First-principles data

MgZnSSe (R3m) was studied in HSE, where its calculated direct band gap equals 2.733 eV and its hole eff. mass (directional harmonic avg.) equals 0.458 m_0.

Hf2CrMn (Fm-3m) (uniaxial [111] strain of -3%) was studied in r²SCAN, where its average volume per atom equals 16.5 Å3/atom.

Pd8AgAu (P2/m) was studied in HSE, where its average DOS within approximately ±0.2 eV of the Fermi level equals 1.102 states/eV per atom.

Within OFR2, KLuO2 (P6_3/mmc) (external pressure of 20 GPa) is found to have an average volume per atom of 12.9 Å3/atom.

Within GFN1-xTB (tight binding), Nb8Re (I4/mmm) (remark: without LO-TO splitting) is found to have a top zone-centre optical mode of 180 cm^-1.

Within GFN1-xTB (tight binding), HfIr7 (Fm-3m) is found to have a wavenumber of the lowest-lying optical phonon at the Brillouin zone centre (negative if imaginary) of 61.15 cm^-1.

Within TASK, Ga3Al2N3As2 (Cm) (remark: doubtful: the gap is so narrow that the bands may be inverted) is found to have a hole eff. mass (directional harmonic avg.) of 0.361 m_0.

Within r²SCAN, Sc4WMn5 (P4/mmm) (spins ferromagnetic) (remark: doubtful) is found to have a ΔEf of 0.02 eV atom⁻¹.